Calculated properties

| compound | system | functional | remark | log10 γ (reaction probability per gas-phase collision with the surface, no blocking by the layer, 300 °C) |
|---|---|---|---|---|
| surface reaction CH$_{3}$CH(CH$_{3}$)OH_ads → CH$_{3}$CH(CH$_{2}$)OH_ads + H_ads on Ru(0001) with 9.8 × 10¹⁴ cm⁻² of preadsorbed CO | 1.02 nm² cell | harmonic transition-state theory on rev-vdW-DF2 | this method missed its lab check on clean surfaces' barriers; any barrier to entering the layer is left out; may be too fast, as any rise to the separated fragments isn't counted | -4.7 |
| reaction Rh(cod)(Cp)* → Rh(cyclo[CCHCHCHCH])(cod)* + H* on Rh(111) precovered with 7.6 O per nm² | 1.57 nm² cell, cod: 1,5-cyclooctadiene | harmonic transition-state theory on rev-vdW-DF2 | this method missed its lab check on clean surfaces' barriers; the layer has a lower arrangement that the search missed; the layer rearranges into a higher form than its reference, and a lower one may exist; the search may have missed a lower arrangement of the layer; any barrier to entering the layer is left out; may be too fast, as any rise to the separated fragments isn't counted | 0.0 |